First-principles data

PtAlO₄ [Cmmm, orthorhombic] / GGA-PBEsol (remark: without LO-TO splitting) / maximum zone-center phonon frequency (no LO-TO splitting): 790 cm-1
Cu₄Zr₂Se₃S₃ [Cm, monoclinic] / r²SCAN (remark: without LO-TO splitting) / maximum zone-center phonon frequency (no LO-TO splitting): 364 cm-1
Co₂SbAsO₂ [P2₁, monoclinic] / PET-MAD-S 1.6 (machine-learned potential) (remark: without LO-TO splitting) / maximum zone-center phonon frequency (no LO-TO splitting): 556 cm-1
Nb₂HgCl₆ [C2/m, monoclinic] / HSE06+D3(BJ) (remark: without LO-TO splitting) / maximum zone-center phonon frequency (no LO-TO splitting): 393 cm-1
Sc₃GaAl₂N₆ [P3̄m1, trigonal] / GGA-PBEsol (remark: without LO-TO splitting) / maximum zone-center phonon frequency (no LO-TO splitting): 735 cm-1
BiSbSTe₂ [Cm, monoclinic], ε_[010] = -1%, uniaxial / r²SCAN+D3(BJ) (remark: without LO-TO splitting) / maximum zone-center phonon frequency (no LO-TO splitting): 223 cm-1
CaPdBi₂O₆ [R3, rhombohedral] / r²SCAN (remark: without LO-TO splitting) / maximum zone-center phonon frequency (no LO-TO splitting): 640 cm-1
Mn3V2O8 [P-1], on the lattice of Zn3V2O8 / CHGNet 0.3.0 (machine-learned potential) (remark: without LO-TO splitting) / maximum zone-center phonon frequency (no LO-TO splitting): 749 cm-1
YCu₄Ag [F4̄3m, cubic], using the YPd₄Ag cell parameters / HSE (remark: without LO-TO splitting) / maximum zone-center phonon frequency (no LO-TO splitting): 183 cm-1
Mg₃Nb₂O₈ [C2/m, monoclinic] / r²SCAN (remark: without LO-TO splitting) / maximum zone-center phonon frequency (no LO-TO splitting): 853 cm-1
Bi₄SOSe₂Cl₄ [Cm, monoclinic], ε_[001] = +1.5%, uniaxial / r²SCAN+D3(BJ) (remark: without LO-TO splitting) / maximum zone-center phonon frequency (no LO-TO splitting): 473 cm-1
HfSc₃Ga₄Sb₄ [I4mm, tetragonal] / r²SCAN (remark: without LO-TO splitting) / maximum zone-center phonon frequency (no LO-TO splitting): 257 cm-1